Computed values

Formula; Symmetry; System; Method; Density of states within about 0.4 eV of the Fermi level [states/eV per atom]
VZr2Hf3N6; P3m1, #156; +2% (0001) biaxial strain; AM05; 0.451
MoW3NiSi7; Pmm2; -; vdW-DF2; 0.504